{"compound": "monoclinic Ca3Pd4Ga2", "space_group": "#12", "method": "r2SCAN meta-GGA", "shortest Pd–Ga distance [Å]": 2.53, "shortest Ca–Pd distance [Å]": 2.95}